Calculated properties

β-LiAl (space group Fd-3m), +1% uniaxial strain along [110]; r2SCAN meta-GGA; λ 0.226; electronic MFP λ_e (T = 300 K) 15.50 nm